GeAsSe, 2D form, isotropic in-plane strain of +3% | r²SCAN | ΔE vs. the undeformed cell: 13.15 meV per atom | mean in-plane 2D stress (positive = tensile): 1.634 N/m
Sc2AlN3 (Immm) | PET-OMat-S (machine-learned potential) | volume: 10.6 A^3/atom